Calculated properties

r²SCAN+rVV10 gives an isolated sheet of rhombohedral graphite (carbon) (thickness of 3 layers) a cleaving energy of 0.4 J m-2.
MACE-MPA-0+D3(BJ) (machine-learned potential) predicts that an isolated sheet of O4Sn3Zn (space group Pmm2) (1L nanosheet) has a cleaving energy of 0.5 J m-2.
PBE+D3(BJ) predicts that an isolated sheet of HfSe6SnZr (space group Cm) (1L nanosheet) has a cleaving energy of 0.4 J m-2.
DFT-LDA gives an isolated sheet of NiCrO4 (nickel chromate) (space group C2/m) (thickness of 2 layers) a cleaving energy of 0.4 J m-2.
PBE+D3(BJ) predicts that an isolated sheet of ordered In0.5Ga0.5Se (space group P63mc) (1L nanosheet) has a cleaving energy of 0.3 J m-2.
rev-vdW-DF2 gives an isolated sheet of CuS2Sn (space group P4mm) (thickness of 2 layers) (remark: doubtful) a cleaving energy of 0.6 J m-2.
rev-vdW-DF2 gives a sheet of Sn4SSe2Te (space group Pm) (2 layers) (remark: doubtful) a cleaving energy of 0.5 J m-2.
PBE+D3(BJ) gives an isolated sheet of 3R-niobium diselenide (1L nanosheet) a cleaving energy of 0.6 J m-2.
rev-vdW-DF2 predicts that a sheet of CuSnO2 (space group P4mm) (1 layer) has a cleaving energy of 0.2 J m-2.
rev-vdW-DF2 predicts that a sheet of Sc2Ge2S5 (space group P-3m1) (2 layers) has a cleaving energy of 0.3 J m-2.
PBE+D3(BJ) gives an isolated sheet of 2H-tin disulfide (thickness of 3 layers) a cleaving energy of 0.3 J m-2.
rev-vdW-DF2 predicts that an isolated sheet of 2H-tungsten ditelluride (space group P63/mmc) (thickness of 3 layers) has a cleaving energy of 0.4 J m-2.
rVV10 predicts that an isolated sheet of SeTeW (space group P63mc) (thickness of 2 layers) has a cleaving energy of 0.5 J m-2.
r²SCAN+D3(BJ) gives a sheet of CdCl2-type CdBr2 (space group R-3m) (1 layer) a cleaving energy of 0.2 J m-2.
PBE+D3(BJ) predicts that an isolated sheet of CuGaSb2Se5 (space group P3m1) (thickness of 2 layers) has a cleaving energy of 0.4 J m-2.
PET-OMAD-S+D3(BJ) (machine-learned potential) predicts that a sheet of HfZr3Se8 (space group P-3m1) (1 layer) has a cleaving energy of 0.7 J m-2.